## SrPd2Sb2 (strontium palladium antimonide) [P21/m]
r²SCAN results
lightness (L*): 76
color coordinate a*: 3
color parameter b*: 34
CIELAB chroma: 34

## RuCuSb6 (ruthenium copper antimonide) [C2/m]
r²SCAN+rVV10 results
Sb 5p orbital occupancy per atom: 3.2
barycentre of the filled part of the Sb 5p band referenced to the Fermi energy: -3.32 eV

## Ni5Sn7 [I4mm]
r²SCAN results
N(E_F): 0.35 per eV per atom

## BaSrNi4Ge2 (barium strontium nickel germanide) [P-6m2]
r²SCAN results
N(E_F): 0.63 per eV per atom

## Ni5CoSe8 (nickel cobalt selenide) [F-43m]
r²SCAN results
d_NN(Co–Se): 2.31 Å
d_NN(Ni–Se): 2.31 Å

## Sr3PdAl3Si2 (strontium palladium aluminum silicide) [P-62m]
r²SCAN results
unsigned quadrupole coupling constant (QCC) of Pd: 31.3 MHz
highest NQR transition frequency for Pd: 9.38 MHz
EFG tensor eigenvalue V_zz for Al: -1.54 ×10²¹ V/m²
EFG asymmetry parameter η at the Al site: 0.23
unsigned quadrupole coupling constant (QCC) of Al: 5.46 MHz
highest NQR transition frequency for Al: 1.62 MHz

## Zr-Ti compound ZrTi4 [I4/m]
r²SCAN results
shortest Ti–Ti distance: 2.83 Å
d_NN(Zr–Ti): 2.99 Å

## Zr-Pt-Al compound ZrPtAl [P-62c]
r²SCAN results
imaginary part of the interband dielectric function at 0.5 eV: 20
imaginary part of the interband dielectric function at 0.75 eV: 33
imaginary part of the interband dielectric function at 1 eV: 29
imaginary part of the interband dielectric function at 1.25 eV: 30
imaginary part of the interband dielectric function at 1.5 eV: 29
imaginary part of the interband dielectric function at 2 eV: 28

## Ca-Ag-Sn compound Ca6Ag2Sn7 [C2/m]
r²SCAN results
average atomic basin volume of calcium from Bader analysis: 15.9 Å^3
average atomic basin volume of silver from Bader analysis: 24.1 Å^3
average atomic basin volume of tin from Bader analysis: 39.5 Å^3

## La-Rh-Au-Zn compound La2RhAuZn [P21/m]
r²SCAN results
d_NN(Rh–Zn): 2.55 Å
d_NN(Au–Zn): 2.73 Å
d_NN(La–Rh): 2.85 Å

## Ac2Cu2O5 (actinium copper oxide) [C2/m]
r²SCAN+U results
E_hull: 44 meV/atom
volumetric mass density: 7.95 g/cc
ΔH_f (incl. SOC): -2.393 eV atom⁻¹

## La2CuRuO6 (lanthanum copper ruthenium oxide) [C2/m]
HSE06 results
calculated smallest direct gap: 1.62 eV

## RbTaOBr4 [C2]
r²SCAN+rVV10 results
conduction-band effective mass: 2.00 m0

## Hf-Pd-Ag compound Hf3Pd12Ag [P4/mmm]
r²SCAN results
Hf 5d orbital occupancy per atom: 2.7
barycentre of the filled part of the Hf 5d band referenced to the Fermi energy: -3.25 eV
Pd 4d orbital occupancy per atom: 9.3
barycentre of the filled part of the Pd 4d band referenced to the Fermi energy: -2.94 eV
Ag 4d orbital occupancy per atom: 9.8
barycentre of the filled part of the Ag 4d band referenced to the Fermi energy: -4.11 eV

## SrCu4BiP2 (strontium copper bismuth phosphide) [P4/mmm]
r²SCAN results
N_4d(E_F) of Sr in states/(eV·Sr atom): 0.12
N_3d(E_F) of Cu in states/(eV·Cu atom): 0.14
N_6s(E_F) of Bi in states/(eV·Bi atom): 0.025
N_6p(E_F) of Bi in states/(eV·Bi atom): 0.63
N_3p(E_F) of P in states/(eV·P atom): 0.41

## C3H10Mn2N2Se2 [Cmc21]
r²SCAN+rVV10 results
C 2p orbital occupancy per atom: 2.9
occupied C 2p band centre relative to the VBM: -6.30 eV
Se 4p orbital occupancy per atom: 5.1
occupied Se 4p band centre relative to the VBM: -1.92 eV